First-principles data

[DFT-r2SCAN] MoMn2P (Cmcm): DOS at E_F = 0.59 per eV per atom
[r2SCAN+rVV10] triclinic Ta4SrS8 (P-1): DOS at E_F = 0.37 per eV per atom
[DFT-r2SCAN] monoclinic Ag2RhY8 (C2/m): DOS at E_F = 0.68 per eV per atom
[DFT-r2SCAN] rhombohedral In2Au4CuSr (R-3m): DOS at E_F = 0.34 per eV per atom
[DFT-r2SCAN] Pt2CuB (Cmcm): DOS at E_F = 0.25 per eV per atom
[DFT-r2SCAN] tetragonal Sn3Rh4MgY2 (P-4m2): DOS at E_F = 0.56 per eV per atom
[DFT-r2SCAN] tetragonal Cu3PdCa2Sb4 (P-4m2): DOS at E_F = 0.35 per eV per atom
[DFT-r2SCAN] rhombohedral Ni2S3 (R-3c): DOS at E_F = 0.33 per eV per atom
[DFT-r2SCAN] tetragonal Ag8Sc (I4/mmm): DOS at E_F = 0.40 per eV per atom
[DFT-r2SCAN] tetragonal Rh2VTa (P4/mmm): DOS at E_F = 0.67 per eV per atom
[DFT-r2SCAN] orthorhombic Sn7Ir2Ru (Fmm2): DOS at E_F = 0.29 per eV per atom
[DFT-r2SCAN] tetragonal Zn5Mg4Sc (P4/mmm): DOS at E_F = 0.36 per eV per atom
[DFT-r2SCAN] orthorhombic BiCaO3 (Pnma): DOS at E_F = 0.18 per eV per atom
[DFT-r2SCAN] Mn3Au11 (C2/m): DOS at E_F = 0.29 per eV per atom
[DFT-r2SCAN] tetragonal ordered Mg0.5Zn0.5Ga3 (P4/mmm): DOS at E_F = 0.27 per eV per atom
[DFT-r2SCAN] orthorhombic Pt3Mo (Pmmn): DOS at E_F = 0.71 per eV per atom